DFT results

compound & space group & functional & shear modulus G [GPa] & Young's modulus of elasticity [GPa] & Poisson's ratio (μ) & ρ_calc [g/cm³] & K [GPa] & universal anisotropy index A^U \\
\hline
Y10Ge3As3 & P-62m & DFT (r2SCAN) & 51.7 & 127 & 0.23 & 5.62 & 75.8 & 0.08 \\
BaPdAs (barium palladium arsenide) & P-6m2 & r²SCAN+rVV10 & 27.5 & 72.9 & 0.32 & 6.84 & 66.6 & 0.29 \\